Simulation summary

1. decomposition of surface-bound N2H4 to surface-bound NH2NH and H on Mo(321) with 2.7 coadsorbed CH2CHCH2 per nm², slab cell with a surface area of 1.11 nm²: RPBE//rev-vdW-DF2 (remark: any barrier to entering the layer is left out) energy of the transition state relative to the gas-phase reactant 0.27 eV